Simulation summary

V_Ge center in the near-interface region of SiO₂-on-Si₀.₅Ge₀.₅(001) with Si₀.₅Ge₀.₅ strained in plane to Si, Si₀.₅Ge₀.₅ side of interface 2, d = 3.3 Å, NN = 2 Ge + 2 Si by hybrid DFT (HSE06) (remark: one site in one model; one charge is only metastable; a nearby site is lower; a lower state of another sort isn't counted; includes a wider rearrangement of the stack; its rebonding leaves an atom further out short of a bond; not converged with the cell's size; this method missed its lab check; includes rebonding) → position of the vertical -1 → -2 level above the top of the valence band of Si₀.₅Ge₀.₅ 0.85 eV, mass-weighted distortion ΔQ (-1/-2) 21.9 amu^½ Å